Simulation summary

We ran ωB97M-V//ωB97X-D3(BJ) on the gas-phase dissociation CoO(OH)2⁻ → Co(OH)2 + O⁻ (remark: not checked against measurements; unsure, as CCSD(T) disagrees) and found that its dissociation energy at 0 K is 3.79 eV.

When the aqueous cleavage of the Ge-O bond of GeCl2(OH)-OGeH3 (a cluster model of GeO2) by HF2⁻ (3 further explicit waters, etchant at 1 mol/L, associative path) is calculated with LC-ωPBE-D3(BJ)/SMD//B3LYP-D4 (remark: this method missed its lab check), the Gibbs energy of the product complex relative to the separated reactants (25 °C) is 4.5 kJ/mol.

We ran scalar-relativistic MP2 on an isolated pair of neutral Mg and Y atoms (lowest electronic state found, classical scattering by the repulsive part of the potential, by centre-of-mass energy) (remark: not checked against measurements; less sure, as one determinant describes the pair poorly) and found that its momentum-transfer cross section (at 100 eV) is 3.79 Å², its momentum-transfer cross section (at 300 eV) is 2.04 Å², its momentum-transfer cross section (at 1000 eV) is 0.989 Å² and its momentum-transfer cross section (at 3000 eV) is 0.456 Å².

We ran DFT (PBEsol) on B at the Σ5 (210)[001] symmetric tilt grain boundary in bcc Mo (one solute atom per 0.89 nm²) (remark: only its sign in r2SCAN was checked against measurements) and found that its Rice-Wang change in the work of separation per solute atom (negative if embrittling) (solute left where the cleavage finds it) is 0.37 eV.

When the aqueous conversion of [La(C5H7O2)(H2O)7]²⁺ (tricapped trigonal prismatic, singlet, ligand bound by 2 carbonyl O) to [La(C5H7O2)(H2O)6]²⁺ (square antiprismatic, singlet, ligand bound by 2 carbonyl O) (balanced by liquid water; ligand, in any protonation state: acetylacetonate) is calculated with r2SCAN-D4/SMD//B3LYP-D4 with no outer waters (remark: not checked against measurements), the standard Gibbs energy change at 25 °C is 2.7 kJ/mol.

We ran r2SCAN meta-GGA on an additional Ru atom in F-doped silica glass (SiOF) with 7% F (charge state 0, averaged over the lowest-energy site in each cell) (remark: the glass is a bond-switching model) and found that its Bader charge of Ru is 0.21 e and its net spin moment is 2 μB.

We ran RPBE//rev-vdW-DF2 on HI adsorbed on the Si-terminated TaSi2(10-12) surface (remark: the same calculation in rev-vdW-DF2 missed its lab check) and found that its adsorption energy (negative if bound) is 0.04 eV.

We ran r2SCAN ΔSCF on r2SCAN+rVV10 geometries on an N atom (bonded to 2 C and Hf; one of 2 alike) of intact adsorbed Hf(NMe2)4 on bare (001) surface of C54-TiSi2 (adsorbate coverage of 0.64 per nm²) (remark: not checked against measurements; the thin slab distorts; the surface is metastable, as it has a lower form) and found that its core-level N 1s binding-energy shift (relative to N bonded to 2 C and Hf in gaseous Hf(NMe2)4, after adding the adsorbate-free surface's work function) is -0.96 eV, its initial-state part of the N 1s shift (relative to N bonded to 2 C and Hf in gaseous Hf(NMe2)4, after adding the adsorbate-free surface's work function) is 0.77 eV and its final-state (screening) part of the N 1s shift (relative to N bonded to 2 C and Hf in gaseous Hf(NMe2)4, after adding the adsorbate-free surface's work function) is -1.73 eV.